Simulation summary

DFT (PBEsol) gives Pt7Sb (Fm-3m) a volume of 15.7 Å³ per atom.
GW (G₀W₀@PBE) gives digold sulfide (Pn-3m) (+2% biaxial strain in the (001) plane) a calculated smallest direct gap of 2.280 eV.